DFT results

| formula | functional | remark | result |
|---|---|---|---|
| tetragonal GeO2(101) grown on hexagonal BeO(10-10) | r2SCAN+rVV10 | - | work of separation 1.75 J/m²; shortest distance across 1.59 Å; interface dipole 0.661 eV |
| tetragonal TiSb2(112) grown on tetragonal ZnF2(101) | r2SCAN+rVV10 | this method failed a lab check: work of separation | work of separation 0.896 J/m² |
| cubic Co2MnSi(110) grown on tetragonal MnO2(110) | r2SCAN+rVV10 | this method failed a lab check: work of separation | work of separation 2.96 J/m² |
| I-42d CdSiAs2(110) on Pnma Nd2S3(100) | r2SCAN+rVV10 | - | work of separation 0.777 J/m²; shortest distance across 2.16 Å; interface dipole -0.0529 eV |
| body-centered cubic Na(110) grown on hexagonal Hf2S(10-10), coincidence cell 4 | r2SCAN+rVV10 | - | work of separation 1.05 J/m²; shortest distance across 2.76 Å; contact potential -1.30 eV |
| SiO2(100) (P43212) grown on cubic InP(111)A, coincidence cell 2 | r2SCAN+rVV10 | - | work of separation 1.53 J/m²; shortest distance across 1.59 Å; interface dipole 1.45 eV |
| cubic GaN(110) grown on orthorhombic Bi2MoO6(100) | r2SCAN+rVV10 | - | work of separation 1.63 J/m²; shortest distance across 1.88 Å; interface dipole 0.0717 eV |
| hexagonal BN(0001) grown on cubic CrN(100) | r2SCAN+rVV10 | - | work of separation 0.620 J/m²; shortest distance across 2.58 Å; interface dipole -0.858 eV |
| Pcca BiGaO3(001) on P21/c TaON(100) | r2SCAN+rVV10 | - | work of separation 1.77 J/m²; shortest distance across 1.97 Å; interface dipole -0.330 eV |
| CaF2-type NiSi2(110) grown on tetragonal BaTiO3(100) | r2SCAN+rVV10 | this method failed a lab check: work of separation | work of separation 1.14 J/m² |
| tetragonal Sn(110) grown on cubic LaS(100) | r2SCAN+rVV10 | - | work of separation 1.24 J/m²; shortest distance across 3.26 Å; contact potential 2.53 eV |
| Fm-3m SrS(100) on F-43m InP(100) | r2SCAN+rVV10 | - | work of separation 0.773 J/m²; shortest distance across 2.69 Å; interface dipole -1.38 eV |
| Fm-3m LaH2(111) on Fddd TiSi2(001) | r2SCAN+rVV10 | - | work of separation 1.96 J/m²; shortest distance across 1.94 Å; contact potential -1.25 eV |
| orthorhombic InOF(101) grown on rhombohedral GeTe(11-20) | r2SCAN+rVV10 | - | work of separation 0.615 J/m²; shortest distance across 1.98 Å; interface dipole 0.230 eV |
| tetragonal FeF2(101) grown on high-temperature BaSiO3(001) | r2SCAN+rVV10 | - | work of separation 0.937 J/m²; shortest distance across 2.07 Å; interface dipole 2.38 eV |
| cubic SrHg(110) grown on tetragonal CoPt(001) | r2SCAN+rVV10 | - | work of separation 2.80 J/m²; shortest distance across 2.78 Å; contact potential -2.25 eV |
| P-3m1 MgO2H2(0001) on P63/mmc MoS2(0001) | r2SCAN+rVV10 | - | work of separation 0.310 J/m²; shortest distance across 2.79 Å; interface dipole -0.423 eV |
| tetragonal Ti4O5(100) grown on trigonal BaMg2P2(10-11) | r2SCAN+rVV10 | this method failed a lab check: work of separation | work of separation 1.09 J/m² |
| hexagonal MoTe2(0001) grown on orthorhombic Y3TaO7(110) | r2SCAN+rVV10 | - | work of separation 0.518 J/m²; shortest distance across 3.24 Å; interface dipole -0.0920 eV |
| cubic LaSe(100) grown on orthorhombic Bi2SiO5(110) | r2SCAN+rVV10 | this method failed a lab check: work of separation | work of separation 1.76 J/m² |
| Ba(110)/Sc2O3(110) (bixbyite structure) stack | r2SCAN+rVV10 | this method failed a lab check: a work of adhesion's change between two substrates | work of separation 0.950 J/m²; work of adhesion (at most twice the metal's surface energy) 0.798 J/m²; contact angle 0 degrees |
| cubic BaTe(100) grown on monoclinic MgWO4(110) | r2SCAN+rVV10 | - | work of separation 0.509 J/m²; shortest distance across 2.55 Å; interface dipole -1.17 eV |
| hexagonal Zr(10-11) grown on hexagonal Hf2S(10-10) | r2SCAN+rVV10 | - | work of separation 3.06 J/m²; shortest distance across 2.61 Å; contact potential -0.543 eV |
| cubic TiN(100) grown on cubic KBr(100) | r2SCAN+rVV10 | this method failed a lab check: work of separation | work of separation 0.343 J/m² |